compound & space group & system & functional & median mean free path of heat carriers [nm] & median speed of heat-carrying phonons [km/s] & median relaxation time of heat-carrying phonons [ps] \\
\hline
SiSe$_{2}$ (silicon diselenide) & P2$_{1}$/c, no. 14 & T/K = 600 & r2SCAN+rVV10 & 11 & 1.5 & 6.1 \\
Ca$_{4}$AsNTe & Cmcm, no. 63 & T/K = 300 & r2SCAN+rVV10 & 15 & 2.8 & 4.8 \\
ZnMnGa4S8 & P-4 & at 600 K & DFT-r2SCAN & 65 & 2.7 & 22 \\
Ta$_{2}$Pt$_{3}$S$_{8}$ & Pbam, no. 55 & T/K = 600 & DFT-r2SCAN & 43 & 2.1 & 16 \\
BaSrSi & Pnma & at 600 K & DFT-r2SCAN & 7.5 & 1.6 & 4.7 \\
Ca2MgSb2 & Cmc21 & at 600 K & r2SCAN+rVV10 & 12 & 2.3 & 4.0 \\
Zn2V3O8 & P1 & at 600 K & r2SCAN+U & 33 & 3.6 & 9.4 \\
half-Heusler YNiBi & F$\bar{4}$3m, no. 216 & T/K = 600 & DFT-r2SCAN & 16 & 2.2 & 6.4 \\
AlSe & C2/m & at 600 K & r2SCAN+rVV10 & 19 & 2.0 & 8.4 \\
FeCrV4O12 & C2 & at 600 K & r2SCAN+U & 15 & 3.1 & 3.8 \\
RbNdP$_{4}$O$_{12}$ (rubidium neodymium tetraphosphate) & C2/c, no. 15 & T/K = 600 & DFT-r2SCAN & 3.0 & 2.1 & 1.6 \\
Sr$_{2}$ZnReO$_{6}$ & I4/m, no. 87 & T/K = 300 & DFT-r2SCAN & 2.3 & 2.4 & 1.5 \\